Calculated properties

With r²SCAN, we obtain for Nb<sub>5</sub>W<sub>3</sub> in #166 an energy width of the hyperbolic regime of 0.00 eV, a chroma of 1, a lightness index L* of 79.8, a color coordinate a* of 0.00, a b* of 1 and a minimum principal-axis plasma energy ħω_p,min of 6.70 eV.

Calculations on Sc<sub>2</sub>Ir<sub>6</sub>B in #225 with GGA-PBEsol yield a formation energy from the elements of -0.8 eV per atom.

Calculations on MnPt7 in Fm-3m with r2SCAN, with independent particles yield an imaginary refractive index k of the film at 365 nm of 3.11 and a real part of the film's complex refractive index at 365 nm of 1.80.

With HSEsol, we obtain for LaGaTe<sub>2</sub> in #63 a V/N of 32 Å³ per atom.

With r2SCAN+rVV10, we obtain for LiHf3S6 in P-3m1 a spin polarization of the current (negative for minority spin) of 0.00 %, a root-mean-square band velocity at E<sub>F</sub> of 4.80 10⁵ m/s, a min. plasma freq. over all directions of 0.24 eV, a bulk resistivity times mean free path, ρ<sub>0λ</sub> of 32.6 10⁻¹⁶ Ω m², a ρ × λ (best axis) of 21.8 10⁻¹⁶ Ω m² and an a-axis plasma frequency of 3.35 eV.

With r²SCAN, we obtain for LiMg<sub>6</sub> in #176 (spin-orbit: if heavy) an ω<sub>log</sub> (r2SCAN, with any SOC correction) of 21.5 meV and a λ × mean-squared phonon energy from r2SCAN (SOC correction included, if any) of 138 meV².

With phonons alone in r2SCAN, at 300 K, we obtain for CaPdIn2 in Cmcm a r2SCAN electron mean free path at 300 K, including any spin-orbit correction of 10.7 nm and an intrinsic (phonon-limited) resistivity ρ<sub>e</sub>-ph at T = 300 K (r²SCAN plus SOC correction, if any) of 15.81 μΩ cm.

Calculations on AgGaTeSe in Cc with r2SCAN+rVV10 yield a V/N of 27 Å³ per atom.